Computed values

1. ilmenite-type zinc metagermanate: PBEsol static dielectric constant κ 15.2
2. AlGa2Ta (I4/mmm, No. 139): LDA volume per atom 15.0 A^3/atom
3. CuRuNb2 (P4/mmm, No. 123): r2SCAN lowest optical phonon frequency at Γ (imaginary shown as negative) 135.2 cm-1
4. ordered Mg0.5Zn0.5Se (P3m1, No. 156): PBEsol lowest optical phonon frequency at Γ (imaginary shown as negative) 50.17 cm-1, mean clamped-ion dielectric constant 6.024, n∞ (orientational average) 2.454